yttrium silver sulfide (Y₅AgS₄) in C2/m, monoclinic; r2SCAN; plasma frequency: 2.88 eV; rms band velocity at the Fermi level: 3.79 ×10⁵ m/s; resistivity–mean free path product (ρλ): 23.8 ×10⁻¹⁶ Ω m²; lowest free-carrier plasma energy: 2.52 eV; maximum plasma frequency: 3.07 eV; product of bulk resistivity and mean free path (ρ0λ) along the optimal axis: 21.4 ×10⁻¹⁶ Ω m²
vanadium chromium iridium silicide (VCrIrSi) in F4̄3m, cubic; r2SCAN; plasma frequency: 2.21 eV; rms band velocity at the Fermi level: 2.93 ×10⁵ m/s; resistivity–mean free path product (ρλ): 32.6 ×10⁻¹⁶ Ω m²